Sc$_{3}$SnS$_{6}$ [R$\bar{3}$], temp. 600 K
functional: r2SCAN
phonon thermal conductivity: 1.9 W/(m K)
lattice thermal conductivity without isotope scattering: 1.9 W/(m K)
κ$_{ph}$ with boundary scattering for 100 nm grains: 1.5 W/(m K)
lattice heat diffusivity: 1.1 mm²/s
constant-volume heat capacity: 1.81 MJ/(m³ K)
heat-capacity-weighted relative anharmonic linewidth (% of phonon frequency): 3.9

Gd2CF2 [P-3m1], at 600 K
functional: r2SCAN
phonon thermal conductivity along the a axis: 3.3 W/(m K)
lattice contribution to the b-axis thermal conductivity: 3.3 W/(m K)
κ$_{L}$,c: 2.1 W/(m K)